Calculated properties

Q: What does r²SCAN+U+rVV10 give for FeI3Cl4 [Imm2, No. 44]?
A: The minimum Fe–Cl interatomic distance is 2.18 Å and the nearest-neighbour I–I distance is 2.73 Å.

Task: estimate the r²SCAN+rVV10 result for Hf2GaTe [Cmcm, No. 63].
Answer: ΔE_f -0.8 eV atom⁻¹